First-principles data

## TaNb11 (space group Immm), (001) surface, 14.8 Å film
r²SCAN results
surface energy per unit area: 2.4 J m-2

## ZrRhAs (space group F-43m), (110) facet, 6.4 Å thick film
GGA-PBEsol results
surface energy per unit area: 1.9 J m-2

## CaYCuTe3 (space group P2_1/m), (010) facet, 6.3 Å thick film
BLYP results
remark: doubtful: it includes the strain energy of another functional's geometry
surface energy per unit area: 0.5 J m-2

## Cs2Sb (space group Pnma), (110) facet, 8.8 Å thick film
r²SCAN results
surface energy per unit area: 0.3 J m-2

## LaPtAlSi2 (space group I4mm), (100) facet, 6.5 Å thick film
BEEF-vdW results
remark: doubtful: it includes the strain energy of another functional's geometry
surface energy per unit area: 1.1 J m-2

## UCuSb2 (space group P4/nmm), (101) surface, 3.9 Å film
DFT-LDA results
remark: doubtful: it includes the strain energy of another functional's geometry
surface energy per unit area: 1.2 J m-2

## Sc4Zn3Si (space group R-3m), (10-10) facet, 4.0 Å thick film
r²SCAN+D3(BJ) results
remark: doubtful: it includes the strain energy of another functional's geometry
surface energy per unit area: 1.7 J m-2

## IrCo2Pt (space group R-3m), (11-20) surface, 5.3 Å film
SOGGA results
remark: doubtful: it includes the strain energy of another functional's geometry
surface energy per unit area: 2.9 J m-2

## LuZn2 (space group Imma), (110) facet, 7.3 Å thick film
HSE results
remark: doubtful: it includes the strain energy of another functional's geometry
surface energy per unit area: 1.4 J m-2

## Sc2Zr3Zn2 (space group R3m), (11-20) facet, 9.5 Å thick film
SevenNet-l3i5 (machine-learned potential) results
surface energy per unit area: 0.8 J m-2

## NbWO4 (space group I4_1md), (110) facet, 4.9 Å thick film
r²SCAN results
surface energy per unit area: 1.5 J m-2

## Sn3Sb2As (space group I4/mmm), (110) facet, 12.0 Å thick film
HSE12 results
remark: doubtful: it includes the strain energy of another functional's geometry
surface energy per unit area: 0.2 J m-2

## Ru3Co2Cu (space group Amm2), (010) facet, 3.9 Å thick film
r²SCAN results
remark: doubtful: it includes the strain energy of another functional's geometry
surface energy per unit area: 2.7 J m-2

## YB6 (space group Pm-3m), (110) surface, 11.5 Å film
GGA-PBEsol results
surface energy per unit area: 2.9 J m-2

## Sr2AsCl (space group R-3m), (11-20) facet, 4.5 Å thick film
HSE results
surface energy per unit area: 0.6 J m-2

## Ga2NAs (space group R3m), (11-20) facet, 3.6 Å thick film
GGA-PBEsol results
surface energy per unit area: 0.3 J m-2